DFT results

Formula & Space group & Case & Method & S at carrier concentration 1e+18 cm⁻³ and T = 600 K [μV K⁻¹] & S at carrier concentration 1e+19 cm⁻³ and T = 600 K [μV K⁻¹] & S at carrier concentration 1e+20 cm⁻³ and T = 600 K [μV K⁻¹] & S at carrier concentration 1e+21 cm⁻³ and T = 600 K [μV K⁻¹] \\
\hline
ErTlS$_{2}$ & R$\bar{3}$m, no. 166 & mobile electrons & HSE & -659 & -461 & -265 & -96 \\